Calculated properties

We ran r²SCAN on HSE06 geometries on Mo on Hf's site in monoclinic HfO2 (P21/c) (charge -3, spin 1/2, about C1 symmetry, nucleus: Hf with 7 O at 1.99 to 2.29 Å, 3.89 Å from the atom with the most spin) (remark: hardly checked against measurements for such a metal; this charge is never the stable one; the isotropic part lacks core polarization) and found that its isotropic hyperfine coupling constant of ¹⁷⁷Hf is 6.61 MHz and its ¹⁷⁷Hf anisotropic hyperfine parameter b (A∥ = a + 2b) is 0.28 MHz.